First-principles data

1. AsB, silicon at the boron position in a sheet, site fraction 1/16: PBEsol valence band maximum below the vacuum level 4.9 eV
2. AlAs<sub>3</sub>Ga<sub>2</sub>(11-20) surface (P3m1), 10.0 Å thin film: r2SCAN valence band maximum below the vacuum level 5.3 eV
3. half-Heusler LuNiSb(110) surface, 4.4 Å thin film: optB88-vdW valence band maximum below the vacuum level 3.6 eV
4. Cl<sub>4</sub>HfN<sub>4</sub>Sn<sub>2</sub>Zr, sheet: PBE (remark: doubtful) valence band maximum below the vacuum level 7.2 eV
5. wurtzite BN(11-20) surface, 8.9 Å thin film: PBEsol valence band maximum below the vacuum level 6.7 eV
6. CoIn<sub>2</sub>Na<sub>3</sub>O<sub>6</sub>(010) surface (C2/m), 9.4 Å thin film: r2SCAN valence band maximum below the vacuum level 4.1 eV
7. Hg<sub>2</sub>MgTe<sub>3</sub>(100) surface (I-4m2), 4.6 Å thin film: r2SCAN valence band maximum below the vacuum level 5.5 eV
8. HfO<sub>2</sub>S<sub>3</sub>SeZr, sheet: HSEsol (remark: doubtful) valence band maximum below the vacuum level 5.9 eV
9. GaSbSe<sub>2</sub>Te (R3m), sheet, thickness 1 layer: optB88-vdW (remark: doubtful) valence band maximum below the vacuum level 4.7 eV
10. Ti2S3Se (Cm), sheet, 3 layers: r2SCAN (remark: doubtful) valence band maximum below the vacuum level 6.0 eV
11. TiGeO4 (Cmmm), (010) surface, 16.3 Å film: BLYP valence band maximum below the vacuum level 7.3 eV
12. GeO<sub>4</sub>PbZn<sub>2</sub>, sheet: HSEsol (remark: doubtful) valence band maximum below the vacuum level 5.1 eV
13. ordered Hf<sub>0.5</sub>Zr<sub>0.5</sub>Se<sub>2</sub>, sheet: HSE03 valence band maximum below the vacuum level 6.1 eV
14. rutile SnO2 (P42/mnm), (001) surface, 4.8 Å film: PBEsol valence band maximum below the vacuum level 6.2 eV; vs measured: SnO2 (P42/mnm): ionisation energy = 7.9 eV (valence band maximum relative to vacuum)
15. PtS<sub>2</sub>Se<sub>2</sub>Sn, sheet: r2SCAN valence band maximum below the vacuum level 5.7 eV
16. GaAlNP (P3m1), (11-20) surface, 8.9 Å film: rSCAN valence band maximum below the vacuum level 5.4 eV
17. Ge<sub>2</sub>S<sub>5</sub>Sb<sub>2</sub> (P-3m1), sheet, 2-layer: LDA valence band maximum below the vacuum level 5.4 eV
18. rock-salt LiBr (Fm-3m), (001) surface, 10.8 Å film: HSE06@PBE valence band maximum below the vacuum level 7.4 eV
19. beta-InSe, sheet, thickness 1 layer: optB86b-vdW valence band maximum below the vacuum level 6.2 eV
20. ordered GeAs<sub>0.5</sub>P<sub>0.5</sub> (Cm), sheet, 2-layer: r²SCAN+D3(BJ) (remark: doubtful) valence band maximum below the vacuum level 5.1 eV
21. beta-Si3N4 (P63/m), (0001) surface, 7.3 Å film: HSE06@PBE valence band maximum below the vacuum level 6.7 eV
22. ordered Ga<sub>0.5</sub>Al<sub>0.5</sub>N(110) surface (P4/mmm), 10.3 Å thin film: LDA valence band maximum below the vacuum level 4.7 eV
23. ordered Ge<sub>0.75</sub>Si<sub>0.25</sub>(10-11) surface (R-3m), H-capped slab of thickness 10.3 Å: LDA valence band maximum below the vacuum level 4.7 eV
24. CsRbSe(100) surface (P4/nmm), 8.6 Å thin film: HSE06@PBE valence band maximum below the vacuum level 3.9 eV
25. ZrSSe (C2/m), sheet, 1 layer: LDA valence band maximum below the vacuum level 6.1 eV
26. BeMgO<sub>2</sub>(11-20) surface (P3m1), 4.5 Å thin film: PBEsol valence band maximum below the vacuum level 5.5 eV
27. SSeW, neutral sulfur monovacancy in a sheet, calculated in a cell of 36 atoms: PBEsol (remark: doubtful) valence band maximum below the vacuum level 5.7 eV
28. C<sub>2</sub>SiTi(11-20) surface (P3m1), 4.9 Å thin film: PBEsol valence band maximum below the vacuum level 4.3 eV
29. Br<sub>6</sub>Mg<sub>2</sub>Sn (C2/m), sheet, 2-layer: HSE06@PBE valence band maximum below the vacuum level 6.8 eV
30. Cd<sub>3</sub>SeTe<sub>2</sub>(100) surface (I-4m2), 9.0 Å thin film: PBE+D3(BJ) valence band maximum below the vacuum level 5.3 eV
31. AgCl(10-10) surface (P6<sub>3</sub>mc), 14.5 Å thin film: RPBE+D3 valence band maximum below the vacuum level 6.3 eV; vs measured: AgCl (Fm-3m): ionisation energy = 6 eV (photoemission threshold)
32. InO<sub>4</sub>ScZn(11-20) surface (R3m), 3.4 Å thin film: PW91 valence band maximum below the vacuum level 5.9 eV